Within r2SCAN+rVV10 with HSE06 band edges, a film of RuAl(100) (Pm-3m) on BaMoO4(001) (I41/a), fit 3 (remark: this method failed a lab check: a barrier's change between two metals on one substrate) is found to have an electron barrier of 1.22 eV and a hole barrier of 4.30 eV.
NaI(100) (Fm-3m) on top of Sc2O2S(0001) (P63/mmc) was studied in r2SCAN+rVV10 with HSE06 band edges, where its valence offset (film less substrate) equals 0.0889 eV and its conduction offset (film less substrate) equals 1.31 eV.